Ti₄Cu₃YO₁₂ (Im3̄)
functional: r2SCAN+U
net moment: 0.10 μB per atom

Fe₂SrBaO₆ (P4/mmm)
functional: r2SCAN+U
net moment: 0.80 μB per atom

BiVSe2 (C2)
functional: r2SCAN
net moment: 0.00 μB per atom

Mn₂PS₆ (P3̄1m)
functional: r2SCAN+rVV10
net moment: 0.00 μB per atom

SrFeTiP₃O₁₂ (R3c)
functional: r2SCAN+U
net moment: 0.00 μB per atom

UY₂EuN₄ (P2₁/m)
functional: r2SCAN
net moment: 1.05 μB per atom

CsPuTeO6 (Imma)
functional: r2SCAN
net moment: 0.00 μB per atom

Mg₂La₂Sb₃ (C2/m)
functional: r2SCAN+rVV10
net moment: 0.05 μB per atom

SnPd₂U (Pnma)
functional: r2SCAN
net moment: 0.00 μB per atom

Mn₂YAsN (Cmcm)
functional: r2SCAN
net moment: 0.00 μB per atom

V₂TlNaCl₈ (R3̄)
functional: r2SCAN+U+rVV10
net moment: 0.33 μB per atom

Ta₂GaAu₂Se₄ (P3m1)
functional: r2SCAN+rVV10
net moment: 0.00 μB per atom